Simulation summary

An O atom (bonded to 2 In and 1 Zn; 3.24 Å from the defect) at interstitial H (charge -1; as H on metal; nearest metals Zn at 1.6 Å, In at 2.1 Å, Ga at 2.3 Å, Ga at 2.9 Å and Ga at 3.0 Å) in amorphous InGaZnO4 (cooled at 270 K/ps) was studied in DFT-r2SCAN (remark: such values missed their lab check; a learned potential made the glass; usually not the lowest form at this charge), where its NQCC C_Q for ¹⁷O equals 4.56 MHz and its η_Q equals 0.38.